{"compound": "amorphous ternary oxide containing indium and zinc in a mole ratio of 5 to 1", "system": "O atom (bonded to 3 In and 1 Zn at 2.08 to 2.17 Å), no defects, quench #4", "method": "HSE06 on r²SCAN geometries", "remark": "such values missed their lab check; a learned potential made the glass", "¹⁷O C_Q [MHz]": 2.94}
{"compound": "Cu", "space_group": "Fm-3m", "system": "Al-W pair (Al on Cu's site and W on Cu's site), 108-site supercell, 2.66 Å apart, on lattice sites 2.53 Å apart, sharing 4 host neighbours", "method": "PBEsol on rescaled r²SCAN geometries", "remark": "the same calculation in r2SCAN missed its lab check on indium's pairs in Cu and Ag; may not be converged with the k-mesh", "binding energy (positive for attraction) [eV]": 0.012}
{"compound": "hydrogen-terminated germanium (111) surface with a single hydrogen atom on every outermost germanium atom", "system": "ordered monolayer of the alkyne C10H18 (Ge-H* + R-C≡CH → Ge-CH=CHR*, R = octyl)", "method": "optB88-vdW on rev-vdW-DF2 geometries", "remark": "this kind of calculation missed its lab check", "most favorable packing density by energy per molecule (3.61 or 4.81) [molecules/nm²]": 4.81}
{"compound": "Ga2O3 (amorphous)", "system": "O atom (bonded to 3 Ga; 3.15 Å from the defect) at an O vacancy with one H 2.6 Å away (charge -1; as H on metal; the missing O was bonded to 4 Ga; the metals nearest to the vacant site are Ga at 1.5 Å, Ga at 1.8 Å, Ga at 2.3 Å, Ga at 2.3 Å and Ga at 3.3 Å)", "method": "HSE06 on r²SCAN geometries", "remark": "such values missed their lab check; a learned potential made the glass; metals trap two of the electrons", "¹⁷O C_Q [MHz]": 4.57}
{"compound": "monoclinic zirconia", "system": "Hf–Mg complex (Hf_Zr–Mg_Zr), charge -1, spin 1/2, about C1 symmetry, nucleus: O with 3 Zr at 2.03 to 2.18 Å, 2.87 Å from the atom with the most spin", "method": "HSE06", "remark": "this charge is never the stable one", "¹⁷O isotropic hyperfine coupling constant [MHz]": -4.94, "uniaxial hyperfine constant b of the oxygen-17 nucleus (A∥ = a + 2b) [MHz]": -5.23, "¹⁷O quadrupolar coupling constant C_Q [MHz]": -0.96, "asymmetry parameter η": 0.49, "atomic spin population (Voronoi partitioning) [electrons]": 0.029, "local s-channel spin population (PAW-sphere projection) [electrons]": 0.001}
{"compound": "CdF2(111) slab", "system": "reaction Cd(HCOO)* + F* + HCOOH(g) → Cd(HCOO)2* + HF(g) at a top Cd atom (originally bonded to 7 F), lateral cell area of 1.50 nm²", "method": "rev-vdW-DF2//r²SCAN+rVV10", "remark": "not checked against measurements; a state may be metastable", "energy change on ligand uptake [eV]": -0.20}
{"compound": "the reaction Zr(CH3CH(CH2)CH3)I3* → Zr(CH3C(CH2)CH3)I3* + H* on Al-terminated D023-ZrAl3(110)", "method": "rev-vdW-DF2", "remark": "this method puts whole depositions too far uphill", "reaction energy E_rxn, non-interacting separate adsorbates [eV]": 0.02}
{"compound": "interstitial H in amorphous Sn-Zn oxide (Sn:Zn = 1:2)", "system": "154-atom sample no. 4, Fermi level at the conduction band minimum, against ½H2", "method": "HSE06", "remark": "a learned potential made the glass; not checked against measurements", "E_f at the most stable site (q = +1) [eV]": -1.11, "minimum formation energy across sites in the -1 charge state, excluding non-hydride configurations at -1 [eV]": 0.82}